According to transition-state theory on HSE06-D3(BJ)//r2SCAN+rVV10, the reaction O-H* + Hf(NMe2)4 → O-Hf(NMe2)3* + HNMe2 (Hf(NMe2)4 = tetrakis(dimethylamido)hafnium) at a full inhibitor layer of 3-hexyne (bound by hexyne + H* → C6H11*; 2.7 per nm²), less one molecule per cell, on amorphous TiO2 with 4.1 OH per nm² (1.46 nm² cell, gas at 10 Pa) (remark: not checked against measurements; from a constrained structure, not a true saddle; one patch of a glass that a learned potential made; the top may be a constrained point on the way into the layer; with estimated vibrations) has an Arrhenius Ea of the reaction from the adsorbed state at 250 °C of 0.41 eV, a log k (base 10, k in s⁻¹) for the surface reaction from the adsorbed state at 250 °C of 8.1, a log10 of the rate constant of the reverse reaction in s⁻¹ at 250 °C of -2.1 and a log10 of the reaction probability at 250 °C of -3.1.
At the transition-state theory on ωB97M-V//r2SCAN+rVV10 level, the reaction N-H* + Hf(NMe2)4 → N-Hf(NMe2)3* + HNMe2 (Hf(NMe2)4 = tetrakis(dimethylamido)hafnium) at a full inhibitor layer of methanesulfonic acid (bound by MeSO3H + NH2* → CH3SO3* + NH3; 3.4 per nm²), less one molecule per cell, on a-Si3N4 with 4.3 NH2/nm² and 4.3 NH/nm² (A = 1.16 nm², P = 10 Pa) (remark: not checked against measurements; its edge-sharing tetrahedra may be unusually reactive; one patch of a glass that a learned potential made; the slab has a lower form; with estimated vibrations) shows an Arrhenius Ea of the reaction from the adsorbed state at 250 °C of 1.29 eV, a log k (base 10, k in s⁻¹) for the surface reaction from the adsorbed state at 250 °C of 0.7, a log10 of the rate constant of the reverse reaction in s⁻¹ at 250 °C of 8.4 and a log10 of the reaction probability at 250 °C of -13.8.
At the transition-state theory on HSE06-D3(BJ)//r2SCAN+rVV10 level, the reaction O-H* + Ru(chd)(CO)3 → O-Ru(CO)3(chd·H)* (Ru(chd)(CO)3 = tricarbonyl(1,3-cyclohexadiene)ruthenium) on amorphous SiO2 with 4.1 OH/nm² (A = 1.45 nm², P = 10 Pa) (remark: r2SCAN+rVV10 missed its lab check on sticking probabilities; an approximate top, which may be no true saddle; one patch of a glass that a learned potential made; the slab has a lower form) shows an Arrhenius Ea of the reaction from the adsorbed state at 250 °C of 0.80 eV, a log k (base 10, k in s⁻¹) for the surface reaction from the adsorbed state at 250 °C of 5.7, a log10 of the rate constant of the reverse reaction in s⁻¹ at 250 °C of 10.2 and a log10 of the site-normalized forward reaction rate in s⁻¹ at 250 °C, treating the reaction as irreversible of -0.2.
According to transition-state theory on rev-vdW-DF2//r2SCAN+rVV10, the reaction Hf(MeCp)2Me(OMe) → C14H19HfO* + H* (by C-H scission; Hf(MeCp)2Me(OMe) = methoxo(methyl)bis(methylcyclopentadienyl)hafnium) at a full inhibitor layer of aniline (bound by aniline → C6H6N* + ½ H2; 1.9 per nm²), less one molecule per cell, on Ru (0001), bare (A = 1.57 nm², P = 10 Pa) (remark: not checked against measurements; an unconfirmed saddle; other bonds change too; with estimated vibrations) has an Arrhenius Ea of the reaction from the adsorbed state at 250 °C of 0.24 eV, a log k (base 10, k in s⁻¹) for the surface reaction from the adsorbed state at 250 °C of 10.8, a log10 of the rate constant of the reverse reaction in s⁻¹ at 250 °C of 5.6 and a log10 of the reaction probability at 250 °C of 0.0.
According to transition-state theory on optB88-vdW//r2SCAN+rVV10, the reaction B2H6 → B2H5* + H* on bare (100)-oriented Si0.5Ge0.5 surface reconstructed into a p(2×2) pattern of tilted dimers (A = 1.22 nm², P = 10 Pa) (remark: r2SCAN+rVV10 missed its lab check on sticking probabilities; a lower path may exist; one random arrangement of the alloy; other bonds change too) has an Arrhenius Ea of the reaction from the adsorbed state at 250 °C of 0.19 eV, a log k (base 10, k in s⁻¹) for the surface reaction from the adsorbed state at 250 °C of 9.8, a log10 of the rate constant of the reverse reaction in s⁻¹ at 250 °C of 2.9 and a log10 of the site-normalized forward reaction rate in s⁻¹ at 250 °C, treating the reaction as irreversible of 2.2.
According to transition-state theory on HSE06-D3(BJ)//r2SCAN+rVV10, the reaction O-H* + Hf(OtBu)4 → O-Hf(OtBu)3* + tBuOH (Hf(OtBu)4 = tetrakis(tert-butoxo)hafnium) at a full inhibitor layer of (dimethylamino)trimethylsilane (bound by SiMe3(NMe2) + H* → SiC3H9* + C2H7N; 2.5 per nm²) on amorphous HfO2 with 6.7 OH/nm² (A = 1.19 nm², P = 10 Pa) (remark: not checked against measurements; a surface atom is drawn up, over an unknown barrier; crowded by its periodic images; from a constrained structure, not a true saddle; one patch of a glass that a learned potential made; the top may be a constrained point on the way into the layer; with estimated vibrations) has an Arrhenius Ea of the reaction from the adsorbed state at 250 °C of 1.43 eV and a log k (base 10, k in s⁻¹) for the surface reaction from the adsorbed state at 250 °C of -5.0.
According to transition-state theory on r2SCAN+rVV10, the reaction Si-H* + Mo(PhEt)2 → Si-Mo(PhEt)(PhEt·H)* (Mo(PhEt)2 = bis(ethylbenzene)molybdenum) on Si(100)-(2×1) with two H per dimer, one on each dimer atom (A = 1.18 nm², P = 10 Pa) (remark: this method missed its lab check on sticking probabilities; a lower path may exist; an electron probably moves on adsorption; crowded by its periodic images; the saddle may be that of another motion) has an Arrhenius Ea of the reaction from the adsorbed state at 250 °C of 1.44 eV, a log10 of the frequency factor for reaction of the adsorbed molecule in s⁻¹ at 250 °C of 12.3 and a log k (base 10, k in s⁻¹) for the surface reaction from the adsorbed state at 250 °C of -1.6.
At the transition-state theory on optB88-vdW//r2SCAN+rVV10 level, the reaction SiPh(OMe)3 → C9H13O3Si* + H* (by C-H scission; SiPh(OMe)3 = trimethoxy(phenyl)silane) on W (110), bare (A = 1.13 nm², P = 10 Pa) (remark: r2SCAN+rVV10 missed its lab check on sticking probabilities; crowded by its periodic images; with estimated vibrations) shows an Arrhenius Ea of the reaction from the adsorbed state at 250 °C of 0.81 eV, a log k (base 10, k in s⁻¹) for the surface reaction from the adsorbed state at 250 °C of 5.5, a log10 of the rate constant of the reverse reaction in s⁻¹ at 250 °C of 4.4 and a log10 of the reaction probability at 250 °C of 0.0.
According to transition-state theory on optB88-vdW//r2SCAN+rVV10, the reaction O-H* + MoOF4 → O-MoOF3* + HF on amorphous MoO3 with 4.1 OH per nm² (a model of molybdenum's native oxide) (1.46 nm² cell, gas at 10 Pa) (remark: r2SCAN+rVV10 missed its lab check on sticking probabilities; a lower path may exist; from a constrained structure, not a true saddle; one patch of a glass that a learned potential made; with estimated vibrations) has an Arrhenius Ea of the reaction from the adsorbed state at 250 °C of 0.61 eV, a log k (base 10, k in s⁻¹) for the surface reaction from the adsorbed state at 250 °C of 7.1 and a log10 of the reaction probability at 250 °C of -2.0.
According to transition-state theory on r2SCAN+rVV10, the reaction [C5H7O2]* + Mo(CO)6 → [C5H7O2]Mo(CO)5* + CO at a full inhibitor layer of acetylacetone (enol) (bound by Hacac → C5H7O2* + ½ H2; 3.3 per nm²) on bare Mo(110) (1.54 nm² cell, gas at 10 Pa) (remark: not checked against measurements; an unconfirmed saddle; with estimated vibrations) has an Arrhenius Ea of the reaction from the adsorbed state at 250 °C of 2.15 eV, a log10 of the frequency factor for reaction of the adsorbed molecule in s⁻¹ at 250 °C of 9.0, a log k (base 10, k in s⁻¹) for the surface reaction from the adsorbed state at 250 °C of -11.7, a log10 of the rate constant of the reverse reaction in s⁻¹ at 250 °C of 6.0 and a log10 of the reaction probability at 250 °C of -24.7.
According to transition-state theory on HSE06-D3(BJ)//r2SCAN+rVV10, the reaction [C2H5O]* + Mo(PhEt)2 → [C2H5O]Mo(PhEt)* + PhEt (Mo(PhEt)2 = bis(ethylbenzene)molybdenum) at a full inhibitor layer of ethanol (bound by EtOH + OH* → C2H5O* + H2O; 5.4 per nm²), less one molecule per cell, on amorphous Al2O3 with 7.2 OH/nm² (A = 1.11 nm², P = 10 Pa) (remark: not checked against measurements; crowded by its periodic images; from a constrained structure, not a true saddle; one patch of a glass that a learned potential made; the slab has a lower form; the top may be a constrained point on the way into the layer; with estimated vibrations) has an Arrhenius Ea of the reaction from the adsorbed state at 250 °C of 3.13 eV and a log k (base 10, k in s⁻¹) for the surface reaction from the adsorbed state at 250 °C of -17.9.
According to transition-state theory on optB88-vdW//r2SCAN+rVV10, the reaction O-H* + hexyne → O-(hexyne·H)* (hexyne = 3-hexyne) on amorphous Ta2O5 with 4.7 OH/nm² (A = 1.27 nm², P = 10 Pa) (remark: r2SCAN+rVV10 missed its lab check on sticking probabilities; a lower path may exist; one patch of a glass that a learned potential made; the saddle may be that of another motion; the slab has a lower form) has an Arrhenius Ea of the reaction from the adsorbed state at 250 °C of 1.35 eV, a log k (base 10, k in s⁻¹) for the surface reaction from the adsorbed state at 250 °C of -1.6, a log10 of the rate constant of the reverse reaction in s⁻¹ at 250 °C of -6.4 and a log10 of the reaction probability at 250 °C of -9.2.